[r²SCAN] MgZnO2 in R-3m: calculated E_g = 2.71 eV; vs experiment: Mg0.5Zn0.5O (alloy): band gap 4.5 eV (film)
[HSE06@PBE] LaOBiS2, sheet, +3% biaxial strain in its plane: calculated E_g = 1.41 eV
[r2SCANh] tetragonal lead(II) titanate, ε_biax = +1.5% in the (001) plane: calculated E_g = 2.74 eV
[PBE+D3(BJ)] cubic Ag₂SeBr₆ in Fm-3m, no. 225: calculated E_g = 0.89 eV
[HSE06+D3(BJ)-ATM] rhombohedral MgCd₂Zn₂S₅ in R3m, no. 160, under 4 GPa pressure: calculated E_g = 2.77 eV
[GGA-PBEsol] tetragonal Cs₂InPBr₆ in P4/mmm, no. 123: calculated E_g = 0.00 eV
[HSE] GeSiO4 in Cm, Cm order with 25% unlike pairs: calculated E_g = 5.75 eV
[GGA-PBE] TaRuN2 in P-6, at 6 GPa: calculated E_g = 0.00 eV